Computed values

## PoSe₃ (Im3̄m, No. 229), +2.25% biaxial strain in the (001) plane
MS0 results
remark: doubtful
energy relative to the unstrained structure: 9.637 meV per atom

## Pd₅MnSi (P4/mmm, No. 123), +3.6% biaxial strain in the (001) plane, other dimensions held
MACE-MPA-0 (machine-learned potential) results
energy relative to the unstrained structure: 37.04 meV per atom
average in-plane stress (σxx + σyy)/2 (tensile > 0): 9.768 GPa

## ordered Mg₀.₅Zn₀.₅O (Cm, No. 8), +1.6% biaxial strain in the (001) plane
rigid-ion Morse (force field) results
energy relative to the unstrained structure: 2.806 meV per atom
average in-plane stress (σxx + σyy)/2 (tensile > 0): 2.349 GPa

## Ti₅C₄N (Immm, No. 71), +0.75% biaxial strain in the (010) plane
GFN1-xTB (tight binding) results
energy relative to the unstrained structure: 1.746 meV per atom
average in-plane stress (σxx + σyy)/2 (tensile > 0): 3.460 GPa

## Ni₆Ti₄ScMg (I4/mmm, No. 139), -2.4% uniaxial strain along [110], other dimensions held
MACE-MPA-0 (machine-learned potential) results
energy relative to the unstrained structure: 3.909 meV per atom
uniaxial stress (tension positive): -3.701 GPa

## RhAuSe₂ (P6₃/mmc, No. 194), +6.75% shear strain between [0001] and [11-20]
LDA results
energy relative to the unstrained structure: 3.738 meV per atom
shear stress σs: 0.850 GPa

## C15 Cr₂Zr, +3% biaxial strain in the (111) plane, other dimensions held
PET-OMAD-S (machine-learned potential) results
energy relative to the unstrained structure: 26.75 meV per atom
average in-plane stress (σxx + σyy)/2 (tensile > 0): 9.529 GPa

## CrFe3Te4 (P-43m), -2% biaxial strain in the (001) plane
r2SCAN results
remark: doubtful
energy relative to the unstrained structure: 1.756 meV per atom
average in-plane stress (σxx + σyy)/2 (tensile > 0): -0.459 GPa

## chi-Co₃W, +1.2% biaxial strain in the (0001) plane
EAM (force field) results
energy relative to the unstrained structure: 4.157 meV per atom
average in-plane stress (σxx + σyy)/2 (tensile > 0): 4.430 GPa

## hexagonal CdTe, -0.8% biaxial strain in the (10-10) plane
bond-order (force field) results
energy relative to the unstrained structure: 0.869 meV per atom
average in-plane stress (σxx + σyy)/2 (tensile > 0): -0.509 GPa

## ThZrTiO6 (Cm), +1.6% uniaxial strain along [100], other dimensions held
MACE-MPA-0 (machine-learned potential) results
energy relative to the unstrained structure: 2.425 meV per atom
uniaxial stress (tension positive): 3.360 GPa

## Ga₂NiFe₄ (R3̄m, No. 166), +1.5% biaxial strain in the (0001) plane
PBEsol results
remark: doubtful
energy relative to the unstrained structure: 6.813 meV per atom

## ZrBaO₃ (I4/mcm, No. 140), +2.25% shear strain between [100] and [001]
PET-OMat-S (machine-learned potential) results
remark: doubtful
energy relative to the unstrained structure: 2.025 meV per atom
shear stress σs: 1.885 GPa

## NbTa₂ZrHfC₅ (Imm2, No. 44), -1.5% biaxial strain in the (001) plane
PET-OMAD-S (machine-learned potential) results
energy relative to the unstrained structure: 8.799 meV per atom
average in-plane stress (σxx + σyy)/2 (tensile > 0): -8.383 GPa

## WTiO₅ (Pmc2₁, No. 26), +1.5% uniaxial strain along [100]
PBEsol results
energy relative to the unstrained structure: 1.353 meV per atom
uniaxial stress (tension positive): 2.088 GPa

## Nb₂Ta₆Sc (P3̄m1, No. 164), -2% uniaxial strain along [11-20]
PET-OMat-S (machine-learned potential) results
energy relative to the unstrained structure: 2.460 meV per atom
uniaxial stress (tension positive): -2.094 GPa

## CrW₃O₁₂ (Cm, No. 8), +1% biaxial strain in the (001) plane
MACE-MPA-0 (machine-learned potential) results
energy relative to the unstrained structure: 2.259 meV per atom
average in-plane stress (σxx + σyy)/2 (tensile > 0): 2.567 GPa

## Al₄Ga₂P₅As (P3m1, No. 156), -3% biaxial strain in the (0001) plane
r²SCAN+D3(BJ) results
energy relative to the unstrained structure: 25.11 meV per atom
average in-plane stress (σxx + σyy)/2 (tensile > 0): -6.666 GPa

## ordered CoGa₀.₈Al₀.₂ (P4/mmm, No. 123), -1.5% uniaxial strain along [110]
PBEsol results
energy relative to the unstrained structure: 1.729 meV per atom
uniaxial stress (tension positive): -3.077 GPa

## double perovskite NbYBa₂O₆, +2.4% biaxial strain in the (001) plane
PET-OMAD-S (machine-learned potential) results
energy relative to the unstrained structure: 15.67 meV per atom
average in-plane stress (σxx + σyy)/2 (tensile > 0): 6.673 GPa

## Zr₄NO (I4₁md, No. 109), -1% uniaxial strain along [001]
MACE-MPA-0 (machine-learned potential) results
energy relative to the unstrained structure: 1.079 meV per atom
uniaxial stress (tension positive): -2.104 GPa

## monoclinic BiBaO₃ (C2/m, No. 12), +4.5% uniaxial strain along [001]
MACE-MPA-0 (machine-learned potential) results
energy relative to the unstrained structure: 14.38 meV per atom
uniaxial stress (tension positive): 6.181 GPa

## Ni3AuCu2Sn2 (Amm2), +3% uniaxial strain along [001], other dimensions held
SevenNet-l3i5 (machine-learned potential) results
energy relative to the unstrained structure: 6.073 meV per atom
uniaxial stress (tension positive): 4.313 GPa

## CaZrSiGeO7 (P1), -0.8% biaxial strain in the (001) plane
rigid-ion Morse (force field) results
energy relative to the unstrained structure: 1.303 meV per atom
average in-plane stress (σxx + σyy)/2 (tensile > 0): -2.004 GPa

## Ni2Si (Pnma), -2.25% biaxial strain in the (100) plane
PET-MAD-S 1.6 (machine-learned potential) results
energy relative to the unstrained structure: 11.80 meV per atom
average in-plane stress (σxx + σyy)/2 (tensile > 0): -7.279 GPa

## zinc-blende SiGe (F-43m), -3.6% uniaxial strain along [001]
GFN1-xTB (tight binding) results
energy relative to the unstrained structure: 7.052 meV per atom
uniaxial stress (tension positive): -2.566 GPa

## GaCuMg₆ (Amm2, No. 38), +2.25% shear strain between [100] and [010]
PBEsol results
energy relative to the unstrained structure: 0.513 meV per atom
shear stress σs: 0.508 GPa

## Pb3SnS4 (Pmm2), +1.2% uniaxial strain along [010]
rev-vdW-DF2 results
energy relative to the unstrained structure: 0.674 meV per atom
uniaxial stress (tension positive): 0.737 GPa

## GeSi₂O₆ (C222, No. 21), +0.8% biaxial strain in the (001) plane
rigid-ion Morse (force field) results
energy relative to the unstrained structure: 0.774 meV per atom
average in-plane stress (σxx + σyy)/2 (tensile > 0): 1.037 GPa

## MnMgSi (P4/nmm, No. 129), +1.2% uniaxial strain along [001]
rVV10 results
energy relative to the unstrained structure: 0.951 meV per atom
uniaxial stress (tension positive): 1.641 GPa

## BiIn (P4/nmm, No. 129), +1.5% biaxial strain in the (100) plane
MACE-MPA-0 (machine-learned potential) results
energy relative to the unstrained structure: 1.183 meV per atom
average in-plane stress (σxx + σyy)/2 (tensile > 0): 0.398 GPa

## ordered Sn₀.₅Si₀.₅O₂ (P312, No. 149), +1.5% biaxial strain in the (0001) plane
r2SCAN results
energy relative to the unstrained structure: 3.854 meV per atom
average in-plane stress (σxx + σyy)/2 (tensile > 0): 2.311 GPa